## fluorinated m-ZrO2(-111), F areal density 18.0 × 10¹⁴ cm⁻², reaction ZrH2* + F* + SiH4(g) → ZrH3* + SiH3F(g) at a top Zr atom (originally bonded to already come out onto the surface, 6.4 Å from its site, and has 6 F), restructured surface, 1.33 nm² supercell
RPBE//r2SCAN+rVV10 results
remark: not checked against measurements; includes a rearrangement of the surface; the surface has many rebuilt forms, and lower ones may exist; the surface is metastable, as it has a lower form
reaction energy of the ligand's uptake: 0.37 eV

## amorphous Si3N4 with 4.3 NH2 and 4.3 NH per nm², SiH3(NSi2H6) adsorbed, 1.16 nm² cell
transition-state theory on optB88-vdW//r2SCAN+rVV10 results
remark: not checked against measurements; one patch of a glass that a learned potential made; the slab has a lower form
Arrhenius activation energy of molecular desorption (250 °C): 0.70 eV
log10 of the rate constant of molecular desorption in s⁻¹ (150 °C): 9.1
log10 of the rate constant of molecular desorption in s⁻¹ (250 °C): 10.7
log10 of the rate constant of molecular desorption in s⁻¹ (350 °C): 11.8
log10 of the rate constant of molecular desorption in s⁻¹ (450 °C): 12.6

## YSi [Cmcm], complex of one Si atom on an Y site and one Y vacancy
PBEsol + transition-state theory with r2SCAN vibrations results
remark: the same calculation in r2SCAN missed its lab check on diffusion in compounds; a lower path may exist
log10 of the defect's own diffusion coefficient in cm²/s at 300 °C (along b): -16.4

## the reaction CH3OH* + F* → CH3O* + HF* on W(110)
RPBE//rev-vdW-DF2 results
remark: a lower minimum lies just before the saddle
activation barrier from the separately adsorbed reactants: 0.51 eV

## amorphous multicomponent oxide with In, Ga and Zn cations in a mole ratio of 3:1:1, O atom (neighbours Ga at 1.85 Å (which has 4 O), Ga at 1.88 Å (4 O), Zn at 1.93 Å (4 O); 2.44 Å from the defect) at interstitial H (charge -1; as H on metal; nearest metals In at 1.8 Å, Ga at 1.8 Å, In at 3.1 Å, Ga at 3.1 Å and In at 3.4 Å)
HSE06 on r2SCAN geometries results
remark: such values missed their lab check; a learned potential made the glass; usually not the lowest form at this charge
quadrupole coupling C_Q of ¹⁷O: 4.94 MHz
field-gradient asymmetry η: 0.05

## LuNi4B [P6/mmm], monocrystalline with (10-11) top facet, current flow in the plane of that facet and normal to [-12-10], zero surface specularity
r2SCAN + a Boltzmann size-effect model results
remark: not checked against measurements; its bulk resistivity comes from a calculation that missed its lab check
square-wire resistivity at 295 K (5 nm wide): 41.4 μΩ cm
square-wire resistivity at 295 K (10 nm wide): 27.8 μΩ cm
square-wire resistivity at 295 K (20 nm wide): 20.9 μΩ cm

## •Ge≡Ge3 defect near the GeO2/Ge(001) interface, in the germanium, 1.4 Å away from interface 2
HSE06 hybrid DFT results
remark: one site in one model; this method failed its lab check on Si and SiC
effective correlation energy U (charge 0): 0.43 eV

## vapor-phase conversion of AlF3 and SiH2Cl2 into AlClF2 and SiH2ClF by exchange of ligands
r2SCAN-D4//ωB97X-D3(BJ) results
remark: not checked against measurements
reaction enthalpy at 298 K: -22.6 kJ/mol

## α-cristobalite SiO2(101) surface with a single-silanol density of 4.9 nm⁻², reaction O-Si(nPr)(OMe)2* + H → O-Si(OMe)2* + C3H8 (ligand's removal by a hydrogen atom; following O-H* + Si(nPr)(OMe)3 → O-Si(nPr)(OMe)2* + MeOH; the grafted Si is bonded to one O of the surface), 1.63 nm² simulation cell
transition-state theory on ωB97M-V//r2SCAN+rVV10 with a CCSD(T) cluster correction results
remark: not checked against measurements
log10 of the rate of crossing the barrier in s⁻¹ (from the gas at 1 Torr, per free site, 100 °C): -15.6
log10 of the rate of crossing the barrier in s⁻¹ (from the gas at 1 Torr, per free site, 200 °C): -11.1
log10 of the rate of crossing the barrier in s⁻¹ (from the gas at 1 Torr, per free site, 300 °C): -8.3
log10 of the rate of crossing the barrier in s⁻¹ (from the gas at 1 Torr, per free site, 400 °C): -6.2

## the reaction CoCp(CO)2* → CoCp(CO)* + CO* on Co/Si-terminated CoSi(100)
RPBE//rev-vdW-DF2 results
activation barrier from the adsorbed reactant: 0.53 eV
energy of the transition state relative to the gas-phase reactant: -0.26 eV

## gas-phase dissociative electron attachment e⁻ + MoCl4(NEtMe) → MoCl4 + NEtMe⁻
PBE0-D3(BJ)//ωB97X-D3(BJ) results
remark: not checked against measurements
thermochemical threshold energy at 0 K: 1.26 eV

## the gas-phase dissociation GaH2(NHMe)⁻ → GaH(NHMe)⁻ + H
ωB97M-V//ωB97X-D3(BJ) results
remark: not checked against measurements; the ion is at best metastable
dissociation energy at 0 K: 2.05 eV